Computed values

## PtAl2 (Fm-3m), Br trapped at a vacancy of Al, Br next to 4 Pt and 6 Al
PBEsol on rescaled r²SCAN geometries results
remark: not checked against measurements; the lowest interstitial has a host atom off its site, which may take a high barrier to reach; in the undisturbed crystal it would dissolve less, bind to vacancies much more strongly and perhaps move faster
binding energy of interstitial Br to the vacancy (positive if they attract, without zero-point energy): 1.12 eV
binding energy of interstitial Br to the vacancy (positive if they attract, with zero-point energy from r2SCAN): 1.11 eV